DFT results

MS-PBEl run on cubic CS2 in Pa-3, pressure: 1.5 GPa (remark: doubtful: it includes the strain energy of another functional's geometry) finished: relative enthalpy ΔH vs. the Pnma polymorph = 0.900 meV/atom